First-principles data

* Y4P3 (yttrium phosphide) (Cmmm): r2SCAN+rVV10 calculated band gap 0.0 eV
* Hf2SnO6 (Pbcn): r2SCAN meta-GGA density 8.69 g/cm³, cohesive energy 6.80 eV/atom